Simulation summary

PBE+D3 predicts that monoclinic Zn₃S₂Se (010) (Cc) (11.4 Å thick film) (remark: doubtful: it includes the strain energy of another functional's geometry) has a specific surface energy of 0.73 J m⁻².

r2SCAN predicts that monoclinic Cd₂MgC₃N₆ (010) (C2/m) (15.5 Å thick film) has an electron affinity χ of 2.43 eV.

PBE+U gives orthorhombic SnZr₂Ba₃O₉ (Cmmm) a mean atomic volume of 15.1 Å³/atom.

LDA predicts that SiGe (R-3m) has a calculated max. energy gap near EF of 0.389 eV and a calculated energy separation between the highest filled and lowest empty states of 0.389 eV. In experiments on Si0.5Ge0.5 (alloy, amorphous), the optical gap is 1.43 eV (film, hydrogenated a-Si,Ge:H, about 50 at.% Ge, magnetron sputtered, Tauc plot).

PBE+D3(BJ) gives the (110) surface plane of cubic lithium zinc phosphide (LiZnP) (F4̄3m) (18.3 Å thick film) an electron affinity χ of 2.92 eV.

PBE gives orthorhombic Ge₂N₂O (Imm2) a cell parameter a of 3.110 angstrom, a b of 9.349 angstrom, a unit-cell parameter c of 4.929 angstrom, a theoretical density of 4.386 g cm⁻³, an average nearest-neighbor distance ⟨dNN⟩ of 1.819 angstrom and a minimum distance between any two atoms of 1.794 angstrom.

PBEsol predicts that a P atom occupying an O lattice site (PO) (6-fold site) in tetragonal TiZrSr₂O₆ (I4/m) (1 out of 24) has a total magnetic moment per cell of 1 μB and a largest local magnetic moment (spin contribution) of 0.323 μB.

PET-OMat-S (machine-learned potential) gives YScAlN3 (C2/m) a heat of formation of -1.50 eV atom⁻¹.

HSE06@PBE gives hexagonal diamond silicon (0001) (slab thickness 15.9 Å, H-passivated) an electron affinity χ of 3.58 eV.

r2SCAN predicts that tetragonal LaBC (I4mm) has a cell parameter a of 4.067 angstrom and a unit-cell parameter c of 6.901 angstrom.

PBE+D3(BJ) predicts that monoclinic AlGaN₂ (010) (Cm) (7.9 Å thick film) has an electron affinity χ of 3.63 eV.

PBEsol predicts that a Ti atom occupying a Mn lattice site (TiMn) in half-Heusler AuMnSb (1 out of 8) (remark: not the ground state; doubtful) has an electronic density of states near the Fermi level (within about 0.4 eV) of 0.573 states/eV per atom and a spin polarization near the Fermi level of -26.01 %.

PBE+D3(BJ) predicts that a neutral vacancy on the Zr sublattice (VZr) in trigonal ZrHfSe₄ (P3̄m1) (calculated in a cell of 24 atoms) has a total magnetic moment per cell of 2.024 μB and a largest local magnetic moment (spin contribution) of 0.201 μB.

PET-MAD-S 1.6 (machine-learned potential) gives the (100) surface of NbWSi4 (C2/m) (12.1 Å film) a specific surface energy of 2.04 J m⁻².

PBE+D2 predicts that a (110) film of CdO (about 14 Å thick, with Cu for the outermost Cd) has a work function φ of 5.47 eV.

PBEsol0 gives a neutral O vacancy (site 4 of 4) in a sheet of W4S3O5 (36-atom cell) (remark: doubtful) an ionization energy of 5.94 eV.